1. C32H40N2O4 (space group P1): r2SCAN+rVV10 mean Bader charge (C) 0.11 e, mean Bader charge (H) 0.07 e, mean Bader charge (O) -1.24 e, mean Bader charge (N) -0.84 e